Computed values

With MACE-MPA-0 (machine-learned potential), we obtain for intermetallic IrCo₅Al₂ [Amm2, orthorhombic] (remark: without LO-TO splitting) a highest-frequency Γ mode without LO–TO splitting of 328 cm-1. With DFT (PBEsol), we obtain for cesium sodium niobium selenide (CsNa₂NbSe₄) [I4̄2m, tetragonal] (remark: without LO-TO splitting) a highest-frequency Γ mode without LO–TO splitting of 311 cm-1. With MACE-MPA-0 (machine-learned potential), we obtain for Hg₄SSe₃ [C2/m, monoclinic] (remark: without LO-TO splitting) a highest-frequency Γ mode without LO–TO splitting of 158 cm-1. Calculations on BaGe3Te4 [Pm] with PET-OMat-S (machine-learned potential) (remark: without LO-TO splitting) yield a highest-frequency Γ mode without LO–TO splitting of 178 cm-1.